MgTiNi2Sb2 (I-42d, tetragonal)
functional: r2SCAN+rVV10
ρ: 6.87 g/cc
formation energy ΔE$_{cp}$ relative to the most competing phases: -72 meV atom⁻¹
E$_{coh}$ per atom: 4.31 eV per atom